PET-OMat-S (machine-learned potential) predicts that Ti6NiPt (space group Pm-3) (1 + 1 superlattice) has an average volume per atom of 15.6 Å3/atom. hybrid DFT (HSE06) predicts that Ti2Ni2SiGe (space group Pmc21) (m/n superlattice, m = 4, n = 4) has an average volume per atom of 13.2 Å3/atom. DFT (r2SCAN) predicts that Ba2SrMgSe2S2 (space group P2/m) (m/n superlattice, m = 2, n = 2) has an average volume per atom of 29.3 Å3/atom. SevenNet-l3i5 (machine-learned potential) predicts that Ti2PdIrSiGe (space group Pm) (1 + 1 superlattice) has an average volume per atom of 15.3 Å3/atom. SevenNet-0 (machine-learned potential) predicts that SrMgNi2Si2 (space group P-3m1) has an average volume per atom of 17.5 Å3/atom. DFT (r2SCAN) gives Zr4Ta2BiSb (space group P4/mmm) (m/n superlattice, m = 2, n = 2) an average volume per atom of 21.5 Å3/atom. DFT (PBEsol) gives FeRhPt (space group I4mm) (remark: not the ground state) an average volume per atom of 13.3 Å3/atom. SevenNet-l3i5 (machine-learned potential) gives La2SeSF2 (space group P4mm) (m/n superlattice, m = 1, n = 1) an average volume per atom of 20.0 Å3/atom. DFT (r2SCAN) gives Sb3S2 (space group R-3m) an average volume per atom of 26.3 Å3/atom. PET-OMat-S (machine-learned potential) predicts that BaCo2Ga2 (space group I4/mmm) has an average volume per atom of 20.6 Å3/atom. DFT (r2SCAN) predicts that YZrNi2Al (space group Imm2) has an average volume per atom of 17.3 Å3/atom. DFT (PBEsol) gives InAl2GaAsPSb2 (space group P1) (m/n superlattice, m = 1, n = 1) an average volume per atom of 26.2 Å3/atom. DFT (r2SCAN) gives CaMgTaN3 (space group C2) an average volume per atom of 14.0 Å3/atom. DFT (PBEsol) predicts that LaScPd2InGa (space group P2/m) (m/n superlattice, m = 1, n = 1) has an average volume per atom of 20.5 Å3/atom. DFT (PBEsol) gives FeCo2Pt2Pd3 (space group P4/nmm) (m/n superlattice, m = 2, n = 2) an average volume per atom of 13.4 Å3/atom. DFT (PBEsol) gives Na2SrSeS (space group P3m1) (m/n superlattice, m = 1, n = 1) an average volume per atom of 25.6 Å3/atom.